Simulation summary

## one Ru atom replacing an Si atom in the topmost plane of the C54-TiSi$_2$(131) surface terminated by both Si and Ti, lattice constants ordered a < b < c
rev-vdW-DF2 results
remark: this method missed its lab check on pure metals
substitution energy (Ru taken from solid Ru, Si returned to solid Si): 1.04 eV
segregation energy (from the like site 4.6 Å deep, negative if this site is favored): -0.37 eV